Simulation summary

Calculations on orthorhombic La₂PdGa [No. 38] with r2SCAN yield a bulk modulus of 53 GPa.

With r2SCAN+rVV10 shifted to the HSE06 gap, we obtain for tetragonal SmPoCl [No. 129] a refractive index at 589 nm (across c) of 3.86 and a refractive index at 589 nm (along c) of 3.29.

With r2SCAN, we obtain for V2O5 [C2/m] a shear modulus of 34.6 GPa, a Young's modulus of 87.9 GPa, a Poisson ratio of 0.27, a density of 3.38 g/cm³, a hydrostatic bulk modulus of 32.4 GPa and a universal anisotropy index of 4.5. In experiments on V2O5 (Pmmn), the density is 3.4 g/cm³ (given as relative density) and the bulk modulus is 50 GPa.

With r2SCAN, we obtain for orthorhombic Ni₅Ir₂Ga [No. 69] an electrons per atom (filled shells, Ga 4p) of 2.7 and a band centre from the Fermi level (filled shells, Ga 4p) of -4.44 eV.

With r2SCAN, we obtain for Zr2V3Mo [R-3m] a quadrupole coupling size (V) of 2.96 MHz, a highest NQR line (V) of 0.626 MHz, a field gradient Vzz (Mo) of 13.2 ×10²¹ V/m², a field gradient's asymmetry (Mo) of 0.01, a quadrupole coupling size (Mo) of 7.02 MHz and a highest NQR line (Mo) of 2.10 MHz.

With r2SCAN, we obtain for orthorhombic AgScTe₂O₈ [No. 65] a mean Bader basin volume (Ag) of 15.6 Å³, a mean Bader basin volume (Sc) of 8.7 Å³, a mean Bader basin volume (Te) of 9.4 Å³ and a mean Bader basin volume (O) of 13.5 Å³.

With r2SCAN, we obtain for Li2MgSbS4 [Imma] a resistivity times mean free path along worst axis of 37.5 ×10⁻¹⁶ Ω m².

Calculations on orthorhombic CeB₂O₄F [No. 61] with r2SCAN+U yield a magnetisation of 0.12 T.

With r2SCAN shifted to the HSE06 gap, we obtain for monoclinic NaAgZrS₃ [No. 11] a calculated onset above band gap of 0.27 eV, an onset of direct absorption at 10 per μm of 2.87 eV, a direct absorption at 589 nm of 0.00 per μm and an efficiency of an ideal solar cell 0.5 μm thick by direct absorption of 13.8 %.

With r2SCAN, we obtain for Pt5Cu3 [Cmmm] a formation energy of -0.14 eV/atom.

Calculations on hexagonal FeTa₃S₆ [No. 182] with r2SCAN yield a resistivity times mean free path along worst axis of 172 ×10⁻¹⁶ Ω m² and a spin polarisation of current of 47 %.

Calculations on rhombohedral Rb₂LiZnF₆ [No. 166] with r2SCAN yield a mean Bader basin volume (Rb) of 22.8 Å³, a mean Bader basin volume (Li) of 3.1 Å³, a mean Bader basin volume (Zn) of 7.3 Å³ and a mean Bader basin volume (F) of 14.1 Å³.